First-principles data

HSE06 predicts that Sc2Ni2Se7 (Fd-3m, #227) has a calculated electronic band gap of 0.00 eV.